DFT results

revTPSS predicts that AlCuZr4 (P4/mmm) has a theoretical bandgap of 0.00 eV.

N12 gives BiS (C2/m) a near-Fermi-level density of states (DOS, window half-width ≈ 0.2 eV) of 0.176 states/eV per atom and an avg. Fermi velocity vF of 4.416 10⁵ m/s.

PET-OMat-S (machine-learned potential) predicts that SnGa2Ir2 (P-3m1) has a modulus of rigidity (Hill average) of 36.93 GPa, a polycrystalline Young's modulus (Hill) of 102.1 GPa, a stiffness matrix element C11 of 198.3 GPa, a stiffness matrix element C12 of 107.5 GPa, a stiffness matrix element C13 of 118.5 GPa and a stiffness matrix element C33 of 219.4 GPa.

RPA@PBEsol gives Co6N (P-31m) (remark: doubtful: it includes the strain energy of another functional's geometry) an E_f of 0.14 eV atom⁻¹.

SevenNet-l3i5+D3(BJ) (machine-learned potential) predicts that C24H15F6O8AsS8 (P-1) has an E_f of -0.48 eV atom⁻¹.

HSE06+D3(BJ) predicts that Al2B4N3As3 (Amm2) has an electron band mass of 0.42 m_0.

DFT-PBEsol gives Zn2SbV3O8 (R-3m) (remark: not the ground state; without LO-TO splitting) a highest optical phonon frequency at Γ of 593 1/cm.

rev-vdW-DF2 predicts that ordered AsSbS1.5Te1.5 (P2/m) has an E_f of -0.10 eV atom⁻¹.

MACE-MPA-0 (machine-learned potential) gives VRuNiSi3 (Pmm2) a lowest Γ-point phonon frequency excluding acoustic modes (imaginary reported as negative) of 111.1 1/cm.

HSE06+D3(BJ) gives 1T-PtSe2 (P-3m1) a near-Fermi-level density of states (DOS, window half-width ≈ 0.2 eV) of 0.066 states/eV per atom.

DFT-PBEsol predicts that Pt2MnZr (Pmmm) (-0.5% biaxial strain in the (001) plane) (remark: not the ground state) has a longest Zr bond length in the first coordination shell of 2.792 Å and a strain component in the direction normal to (001) of 0.465 %.

PBEsol+DMFT predicts that CdGaFe6 (P4/mmm) (on the lattice of Fe6GaIn) has a long-time d-shell moment in the paramagnet (maximum over sites) of 2.211 μ_B and a maximum equal-time d-shell moment of 2.537 μ_B.

rev-vdW-DF2 gives ordered Zr0.5Ti0.5SeTe (P3m1) (at 4.5 GPa) a near-Fermi-level density of states (DOS, window half-width ≈ 0.2 eV) of 0.387 states/eV per atom.

HSE06@PBE predicts that pyrochlore TaTlO3 has a theoretical bandgap of 1.05 eV.

DFT-PBEsol predicts that Zn3STe2 (C222) (remark: without LO-TO splitting) has a highest optical phonon frequency at Γ of 258 1/cm.

WC gives U3O8 (Cmmm) (+2.25% biaxial strain in the (010) plane) a magnetic moment per atom of 0.18 μB/atom.